First-principles data

Formula; System; Method; Remark; Result
bare (0001) surface of θ-TaN ending in an Ta layer; ordered monolayer of the carboxylic acid C7H6O2 (R-COOH → RCOO* + ½ H2, R = phenyl), surface density 4.48 molecules per nm², 2 in each cell; optB88-vdW on rev-vdW-DF2 geometries; "not checked against measurements; the uncoated surface has a lower, rebuilt form; a carboxylate has bent over, and binds through its carbon too; a packing with broken molecules is lower, so the layer may not last"; monolayer formation energy per molecule from the uncoated substrate and the vapor (negative values favorable) -3.59 eV
uncovered (110) surface of TiO2 with the rutile structure; ordered monolayer of the phosphonic acid C7H9O3P (R-PO(OH)2 → RPO3H* + H*, R = benzyl, H* on a surface anion), surface density 5.23 molecules per nm², 2 in each cell; rev-vdW-DF2; "not checked against measurements; sensitive to the slab's thickness; not every molecule is bonded to the surface; protons moved, so the layer isn't quite the equation's product"; "monolayer formation energy per molecule from the uncoated substrate and the vapor (negative values favorable) -2.05 eV; area-normalized reaction energy with respect to the uncoated substrate and the vapor (negative values favorable) -10.7 eV/nm²"
uncovered (10-10) surface of hexagonal wurtzite-type ZnO; ordered monolayer of the amine C12H27N (R-NH2 → RNH2*, R = dodecyl), surface density 2.98 molecules per nm², 1 in each cell; r²SCAN+rVV10 on rev-vdW-DF2 geometries; not checked against measurements; monolayer formation energy per molecule from the uncoated substrate and the vapor (negative values favorable) -2.53 eV
clean silver (111) surface; ordered monolayer of the carboxylic acid C3H6O2 (R-COOH → RCOO* + ½ H2, R = ethyl), surface density 5.56 molecules per nm², 2 in each cell; rev-vdW-DF2; not checked against measurements; "monolayer formation energy per molecule from the uncoated substrate and the vapor (negative values favorable) -0.40 eV; area-normalized reaction energy with respect to the uncoated substrate and the vapor (negative values favorable) -2.2 eV/nm²; work function of the bare surface 4.77 eV"
clean MgO(100) surface; ordered monolayer of the sulfonic acid C18H38O3S (R-SO3H → RSO3* + H*, R = octadecyl, H* on a surface anion), surface density 4.55 molecules per nm², 2 in each cell; rev-vdW-DF2; not checked against measurements; "monolayer formation energy per molecule from the uncoated substrate and the vapor (negative values favorable) -3.44 eV; area-normalized reaction energy with respect to the uncoated substrate and the vapor (negative values favorable) -15.6 eV/nm²"
clean NiAl(110) surface; ordered monolayer of the thiol C11H25NS (R-SH → RS* + ½ H2, R = 11-aminoundecyl), surface density 3.46 molecules per nm², 2 in each cell; rev-vdW-DF2; not checked against measurements; "monolayer formation energy per molecule from the uncoated substrate and the vapor (negative values favorable) -2.12 eV; area-normalized reaction energy with respect to the uncoated substrate and the vapor (negative values favorable) -7.3 eV/nm²; work function of the bare surface 4.92 eV"
clean AlN(10-10) surface; ordered monolayer of the thiol C6HF5S (R-SH → RS* + H*, R = pentafluorophenyl, H* on a surface anion), surface density 3.24 molecules per nm², 2 in each cell; r²SCAN+rVV10 on rev-vdW-DF2 geometries; not checked against measurements; monolayer formation energy per molecule from the uncoated substrate and the vapor (negative values favorable) -3.88 eV